First-principles data

1. monoclinic HfO2 (space group P21/c), C on O's site next to Nb on Hf's site, charge 0, spin 1/2, on the O site with 4 Hf at a mean 2.20 Å, about C1 symmetry, nucleus: Nb with 6 O at 1.95 to 2.30 Å and 1 C at 2.00 Å, part of the defect, 2.0 Å from the atom with the most spin: HSE06 (remark: transition-metal guests' couplings missed their lab check; this charge is never the stable one) principal ⁹³Nb hyperfine value (smallest in size) -24.3 MHz, principal ⁹³Nb hyperfine value (middle in size) -39.7 MHz, principal ⁹³Nb hyperfine value (largest in size) -43.7 MHz, core-polarization part of the isotropic ⁹³Nb hyperfine coupling 1.20 MHz